Calculated properties

Crystal & Case & Functional & Remark & Bader charge of Hf (ground state) [e] & Bader charge of Hf (with the core hole, counting its charge) [e] & Adsorbate's gain of Bader electrons with the core hole (which overstates the charge transfer) \\
\hline
monoclinic HfO$_2$(-111) hydroxylated to 2.3 bridged and 2.3 terminal OH groups/nm² & Hf atom (in C2H6HfN; bonded to N, and to 4 O of the surface) of the adsorbed product of the step O-H* + (O)2Hf(NMe2)2* → (O)3Hf(NMe2)* + HNMe2 (earlier: Hf(NMe2)4 binds at O-H and loses NMe2 as HNMe2, then the grafted group loses NMe2 as HNMe2 to another O-H), coverage 0.76 × 10¹⁴ cm⁻² & r2SCAN on r2SCAN+rVV10 geometries & the product may have lower forms & 2.44 & 2.54 & 0.59 \\